DFT results

We ran r2SCANh on LiMnO2 (space group P2/c) and found that its net magnetic moment is 0.00 μB per atom.

We ran rev-vdW-DF2+SOC on chromium monogermanide (CrGe) (space group P213) (+0.5% biaxial strain parallel to (001)) and found that its net magnetic moment is 0.48 μB per atom.

We ran DFT-r2SCAN on Cr2MoVN4 (space group P3m1) and found that its density of states within about 0.2 eV of the Fermi level is 0.515 states/eV per atom.

We ran RPA@r2SCAN on Pt2CuIn (space group Fm-3m) and found that its formation energy is -0.39 eV per atom.

We ran HSE06+D3 on γ-nitrogen (N) (under 3 GPa pressure) and found that its lattice constant c is 4.824 Å, its density is 1.492 g/cm³ and its mean distance to the nearest neighbour is 1.101 Å. In the lab, N2 (solid) at ambient pressure shows a density of 1.026 g/cm³ (solid).

When Ag3Al5 (space group P2/m) is calculated with PET-MAD-S 1.6 (machine-learned potential), the lowest optical phonon at the zone centre (negative if imaginary) is 73.69 cm⁻¹.

When HfTiVN3 (space group P3m1) (ε_biax = +1.6% in the (0001) plane, all other strains zero) is calculated with PET-OMat-S (machine-learned potential), the lowest optical phonon at the zone centre (negative if imaginary) is 110.6 cm⁻¹.

When FrKI2 (space group R-3m) is calculated with PET-MAD-S 1.6+D3(BJ) (machine-learned potential), the volume is 51.8 Å³ per atom.